[DFT-LDA] cerussite (PbCO3) (space group Pnma), on the lattice of CaCO3: calculated smallest direct gap = 2.644 eV [measured: unstrained PbCO3 (Pnma): band gap = 4.4 eV]
[DFT-LDA] cubic AlLaO3 (space group #221), +1% [110] uniaxial strain: calculated band gap = 3.38 eV [measured: unstrained AlLaO3 (amorphous): band gap = 5.6 eV]
[r2SCAN meta-GGA] rock salt zirconium carbide, +4.5% [001] uniaxial strain, lateral dimensions fixed: calculated band gap = 0.00 eV
[PBE+D3(BJ)] NbWMo2S8 (space group #8), -1.2% [010] uniaxial strain: volume = 17.2 Å³/atom
[PET-OMat-S (machine-learned potential)] MnFe2Pt3 (space group P2/m): shear modulus (Hill average) = 78.37 GPa, Young's modulus (Hill average) = 205.1 GPa, Poisson's ratio (Hill average) = 0.308, longitudinal speed of sound in a polycrystal = 4.407 km/s, transverse speed of sound in a polycrystal = 2.321 km/s, elastic Debye temperature = 318.3 K
[GGA-PBE] Li2FeP2Se6 (space group #149): largest spin moment on one atom = 3.168 μB
[GGA-PBEsol] IrCo5 (space group Cmmm), -2% uniaxial strain along [100]: longest distance from Co to its first shell of neighbours = 2.549 Å, mean transverse strain = 0.780 %
[GGA-PBEsol] PdPtNi2O4 (space group #12): density of states within about 0.2 eV of the Fermi level = 0.662 states/eV per atom